At the r2SCAN+rVV10 with HSE06 band edges level, rhombohedral AlF3(11-20) covered by tetragonal TiAl3(101) (remark: this method failed a lab check: a barrier's change between two metals on one substrate) shows an n-SBH of 2.97 eV and a p-SBH of 7.77 eV. At the r2SCAN with HSE06 band edges level, In on InGaAs2(110) (remark: this method failed a lab check: a barrier's change between two contacts on one III–V crystal; this method failed a lab check: a barrier's change between two nitrides or other such compounds on Si or Ge) shows an n-SBH of 0.104 eV and a p-SBH of 0.415 eV. According to r2SCAN+rVV10 with HSE06 band edges, zinc-blende ZnTe(100) covered by bcc V(100), lattice match 2 (remark: this method failed a lab check: a barrier's change between two metals on one substrate) has an n-SBH of 0.459 eV and a p-SBH of 1.57 eV. According to r2SCAN+rVV10 with HSE06 band edges, cubic BP(110) covered by cubic Ir(110) (remark: this method failed a lab check: a barrier's change between two metals on one substrate) has an n-SBH of 1.37 eV and a p-SBH of 0.581 eV. At the r2SCAN+rVV10 with HSE06 band edges level, rhombohedral RbLuS2(0001) covered by orthorhombic V3B4(001), lattice match 3 (remark: this method failed a lab check: a barrier's change between two metals on one substrate) shows an n-SBH of 2.99 eV and a p-SBH of 0.241 eV. According to r2SCAN+rVV10 with HSE06 band edges, 1L MoSSe (Se side down) on an Ag(111) electrode (remark: this method failed a lab check: a barrier's change between two contacts, against spectra) has an n-SBH of 0.604 eV and a p-SBH of 1.34 eV. According to r2SCAN+rVV10 with HSE06 band edges, cubic CdSe(110) covered by hexagonal TaB2(10-11) (remark: this method failed a lab check: a barrier's change between two metals on one substrate) has an n-SBH of -0.332 eV and a p-SBH of 1.72 eV. At the r2SCAN+rVV10 with HSE06 band edges level, 1L WSSe (S side down) on an Y(0001) electrode (remark: this method failed a lab check: a barrier's change between two contacts, against spectra) shows an n-SBH of 0.581 eV and a p-SBH of 1.35 eV. According to r2SCAN+rVV10 with HSE06 band edges, cubic ZnS(110) covered by cubic ThN(100) (remark: this method failed a lab check: a barrier's change between two metals on one substrate) has an n-SBH of 1.21 eV and a p-SBH of 2.20 eV. According to r2SCAN+rVV10 with HSE06 band edges, orthorhombic K2S3(010) covered by fcc Au(111) (remark: this method failed a lab check: a barrier's change between two metals on one substrate) has an n-SBH of 1.09 eV and a p-SBH of 1.28 eV. At the r2SCAN with HSE06 band edges level, Sc on In2AsP(001) (remark: this method failed a lab check: a barrier's change between two contacts on one III–V crystal; this method failed a lab check: a barrier's change between two nitrides or other such compounds on Si or Ge) shows an n-SBH of -0.269 eV and a p-SBH of 1.02 eV. At the r2SCAN with HSE06 band edges level, Sm on ZnTe(110) (remark: this method failed a lab check: a barrier's change between two contacts on one III–V crystal; this method failed a lab check: a barrier's change between two nitrides or other such compounds on Si or Ge; 4f levels left out) shows an n-SBH of 0.835 eV and a p-SBH of 1.12 eV. At the r2SCAN+rVV10 with HSE06 band edges level, ferroelectric orthorhombic HfO2(100) covered by WC-type MoP(10-10) (remark: this method failed a lab check: a barrier's change between two metals on one substrate) shows an n-SBH of 1.84 eV and a p-SBH of 4.20 eV. According to r2SCAN+rVV10 with HSE06 band edges, cubic LaP(100) covered by monoclinic NbAs2(10-1) (remark: this method failed a lab check: a barrier's change between two metals on one substrate) has an n-SBH of -0.412 eV and a p-SBH of 0.486 eV. According to r2SCAN with HSE06 band edges, TiSi2 on an AlAs(001) substrate (remark: this method failed a lab check: a barrier's change between two contacts on one III–V crystal; this method failed a lab check: a barrier's change between two nitrides or other such compounds on Si or Ge) has an n-SBH of 0.762 eV and a p-SBH of 1.23 eV. According to r2SCAN+rVV10 with HSE06 band edges, Pd(111) on YPO4(100) (zircon structure) has an n-SBH of 4.27 eV. At the r2SCAN+rVV10 with HSE06 band edges level, half-Heusler LiZnN(110) covered by tetragonal Fe2B(101) (remark: this method failed a lab check: a barrier's change between two metals on one substrate) shows an n-SBH of 0.421 eV and a p-SBH of 1.48 eV. At the r2SCAN+rVV10 with HSE06 band edges level, monolayer α-In2Se3 (octahedral In down) on Os(10-10) (remark: the sheet didn't stay whole; this method failed a lab check: a barrier's change between two contacts, against spectra) shows an n-SBH of 0.115 eV and a p-SBH of 1.42 eV. According to r2SCAN+rVV10 with HSE06 band edges, Fm-3m Al(100) on I4/mmm Ba2ZrO4(001) (remark: this method failed a lab check: a barrier's change between two metals on one substrate) has an n-SBH of 1.20 eV and a p-SBH of 3.41 eV. At the r2SCAN+rVV10 with HSE06 band edges level, Fm-3m TiN(100) on Cmc21 Cs2S3(110) (remark: this method failed a lab check: a barrier's change between two metals on one substrate) shows an n-SBH of 0.455 eV and a p-SBH of 1.96 eV. At the r2SCAN+rVV10 with HSE06 band edges level, tetragonal Ba2SnO4(001) covered by hexagonal YGa2(0001), lattice match 2 (remark: this method failed a lab check: a barrier's change between two metals on one substrate) shows an n-SBH of 1.35 eV and a p-SBH of 3.07 eV. According to r2SCAN+rVV10 with HSE06 band edges, cubic HfO2(110) covered by tetragonal TaO2(100), lattice match 3 (remark: this method failed a lab check: a barrier's change between two metals on one substrate) has an n-SBH of 0.567 eV and a p-SBH of 4.87 eV. At the r2SCAN+rVV10 with HSE06 band edges level, Fm-3m ZrN(100) on P4mm BaTiO3(100) (remark: this method failed a lab check: a barrier's change between two metals on one substrate) shows an n-SBH of 0.0439 eV and a p-SBH of 3.24 eV. According to r2SCAN with HSE06 band edges, Co2Si on a Si(111) substrate has an n-SBH of 0.644 eV and a p-SBH of 0.475 eV.